At the LDA level, the (001) surface of BaAg2TiSe4 [I222] (12.6 Å film) shows an electron affinity of 4.51 eV.
According to LDA, WSiC2 [P63mc] has a density of states within about 0.4 eV of the Fermi level of 0.398 states/eV per atom.